Formula & Symmetry & Method & Refractive index at 589 nm (at 7° from c) & Refractive index at 589 nm (along b) & Refractive index at 589 nm (nearly perpendicular to the bc plane) \\
\hline
C5H5ClN2 & P2_1/c, no. 14 & r²SCAN+rVV10 shifted to the HSE06 gap & 1.64 & 1.98 & 2.07 \\